Computed values

Task: estimate the r2SCAN+D4 result for sulfur dioxide in Aea2, orthorhombic.
Answer: density 2.03 g/cm³ and energy above competing phases -36 meV/atom
Experiment gives SO2 (phase not stated) a density of 1.928 g/cm³ (82 K).

Q: What does r2SCAN+rVV10 give for CuGa2AsS2 in I-4m2?
A: The density is 4.80 g/cm³, the energy above competing phases is 39 meV/atom and the cohesive energy is 3.82 eV/atom.

Task: estimate the r²SCAN result for orthorhombic arsenic pentoxide.
Answer: density 4.45 g/cm³, energy above competing phases -144 meV/atom and cohesive energy 4.06 eV/atom
In the lab, As2O5 (P212121) shows a cohesive energy of 4.32 eV per atom. In the lab, As2O5 (amorphous) shows a density of 4.32 g/cm³ (298 K).

Task: estimate the r2SCAN+rVV10 result for Li3 Sc5 Se8 in R-3m, rhombohedral.
Answer: density 4.55 g/cm³, energy above competing phases -5 meV/atom, cohesive energy 4.83 eV/atom and states at Fermi level 0.28 per eV per atom

Task: estimate the r²SCAN result for Al1 Co1 Fe4 in P3m1, trigonal.
Answer: density 7.23 g/cm³, energy above competing phases 25 meV/atom, cohesive energy 4.68 eV/atom and states at Fermi level 0.58 per eV per atom

Q: What does r2SCAN+rVV10 give for ordered Mg0.5Cd0.5Se in Pmn2_1, orthorhombic?
A: The density is 4.50 g/cm³, the energy above competing phases is 14 meV/atom and the cohesive energy is 3.22 eV/atom.

Q: What does r²SCAN give for Ca1 F4 Mg1 in P2/c, monoclinic?
A: The density is 3.16 g/cm³, the energy above competing phases is 35 meV/atom and the cohesive energy is 5.22 eV/atom.

Task: estimate the r²SCAN result for Bi1 Cu3 S4 in Pmn2_1, orthorhombic.
Answer: density 5.44 g/cm³, energy above competing phases 38 meV/atom, cohesive energy 3.50 eV/atom and states at Fermi level 0.78 per eV per atom

Task: estimate the r²SCAN result for In1 Sn4 Te5 in R-3m, rhombohedral.
Answer: density 6.41 g/cm³, energy above competing phases 28 meV/atom, cohesive energy 2.96 eV/atom and states at Fermi level 0.32 per eV per atom

Q: What does r2SCAN+rVV10 give for Na2 Se3 Sn2 in I2_13, cubic?
A: The density is 4.68 g/cm³ and the cohesive energy is 3.25 eV/atom.

Q: What does r2SCAN+U give for Mn1 Ni1 O6 Sc2 in R3, rhombohedral?
A: The density is 4.74 g/cm³ and the energy above competing phases is 42 meV/atom.

Task: estimate the r²SCAN result for Ba1 F4 K2 in I4_1/amd, tetragonal.
Answer: density 3.59 g/cm³, energy above competing phases 51 meV/atom and cohesive energy 4.45 eV/atom

Q: What does r²SCAN give for In3 Na3 O8 Pd1 in R-3m, rhombohedral?
A: The density is 5.59 g/cm³, the energy above competing phases is -2 meV/atom and the cohesive energy is 4.11 eV/atom.

Q: What does GGA-PBEsol give for B1 Mn2 Pd1 in Cmcm, orthorhombic?
A: The density is 8.88 g/cm³, the energy above competing phases is 239 meV/atom and the states at Fermi level is 0.50 per eV per atom.

Q: What does r²SCAN give for S4 Sb1 Sc5 in Immm, orthorhombic?
A: The density is 4.10 g/cm³, the energy above competing phases is 81 meV/atom, the cohesive energy is 5.30 eV/atom and the states at Fermi level is 0.50 per eV per atom.

Task: estimate the r²SCAN result for RaI2 in Fm-3m.
Answer: density 5.19 g/cm³ and cohesive energy 3.38 eV/atom
As measured, RaI2 (BaI2 type, orthorhombic, Pnma) has a density of 5.83 g/cm³ (X-ray diffraction).